First-principles data

AM05 predicts that Si substituting for As (next to 6 Nb) in TaNbCAs (P-6m2) (1 in 8) (remark: doubtful: it includes the strain energy of another functional's geometry) has a substitution energy E_sub of 0.30 eV.
LDA predicts that substitutional tungsten in hexagonal diamond Si (1 out of 36) (remark: doubtful: it includes the strain energy of another functional's geometry) has a substitution energy E_sub of 4.15 eV.
PBEsol predicts that Fe substituting for Co (next to 8 Co, 2 Mo and 2 Ti) in TiMoCo6 (P4/mmm) (1 in 24) has a substitution energy E_sub of 0.22 eV.
rVV10 gives substitutional hafnium on the gallium site in rhombohedral GaS (#166) (1 out of 14) a substitution energy E_sub of 0.38 eV.
HSE06 gives substitutional tungsten on the titanium site in monoclinic Sc3Ti2TaN6 (#12) (1 out of 6) (remark: doubtful: it includes the strain energy of another functional's geometry) a substitution energy E_sub of 3.48 eV.
HSE06 gives substitutional beryllium on the magnesium site in cubic MgO2 (1 out of 16) a substitution energy E_sub of 1.67 eV.
r2SCAN gives Zr substituting for Ti (next to 8 Ti and 4 Zn) in Ti4AuZn (P4/mmm) (1 in 16) a substitution energy E_sub of 0.13 eV.
r2SCAN gives substitutional selenium on the oxygen site in orthorhombic Sc3IrO (#63) (1 out of 6) a substitution energy E_sub of 4.41 eV.